{"compound": "tetragonal La2TiPd9", "space_group": "P4/mmm", "method": "r2SCAN", "energy of formation [eV/atom]": -0.74}
{"compound": "rhombohedral BaSrRhIn", "space_group": "R3m", "method": "r2SCAN+rVV10", "energy of formation [eV/atom]": -0.36}
{"compound": "Pd3Ag7", "space_group": "C2/m", "method": "r2SCAN", "energy of formation [eV/atom]": -0.07}
{"compound": "triclinic C8H16Ba2O14", "space_group": "P-1", "method": "r2SCAN+rVV10", "energy of formation [eV/atom]": -1.18}
{"compound": "monoclinic Ac4PdO7", "space_group": "C2/m", "method": "r2SCAN", "energy of formation [eV/atom]": -3.14}
{"compound": "orthorhombic Nd2HfS5", "space_group": "Pnma", "method": "r2SCAN", "energy of formation [eV/atom]": -2.20}
{"compound": "trigonal LiAgMoCl6", "space_group": "P-31c", "method": "r2SCAN+U", "energy of formation [eV/atom]": -1.19}
{"compound": "La5YN5", "space_group": "C2/m", "method": "r2SCAN", "energy of formation [eV/atom]": -1.42}
{"compound": "orthorhombic Ac2NCl3", "space_group": "Ibam", "method": "r2SCAN+rVV10", "energy of formation [eV/atom]": -2.60}
{"compound": "orthorhombic ordered KCd0.5Zn0.5As", "space_group": "Ibam", "method": "r2SCAN+rVV10", "energy of formation [eV/atom]": -0.55}
{"compound": "tetragonal ordered Ba0.2Sr0.8Mg", "space_group": "P4/mmm", "method": "r2SCAN", "energy of formation [eV/atom]": -0.05}
{"compound": "monoclinic Ag3OF2", "space_group": "C2/m", "method": "r2SCAN", "energy of formation [eV/atom]": -0.78}